We ran r²SCAN on an O atom (bonded to 1 In, 2 Ga and 1 Zn; 3.89 Å from the defect) at interstitial H (charge +1; as a hydroxyl; nearest metals Ga at 2.4 Å, Zn at 2.5 Å, In at 2.9 Å, Zn at 2.9 Å and Zn at 3.0 Å) in InGaZnO4 in a low-density amorphous state at 5.24 g/cm³ (remark: such values missed their lab check; a learned potential made the glass; includes a lasting rearrangement of the glass; the sign means little, as η is near 1) and found that its quadrupole coupling C_Q of ¹⁷O is -2.61 MHz and its field-gradient asymmetry η is 0.93.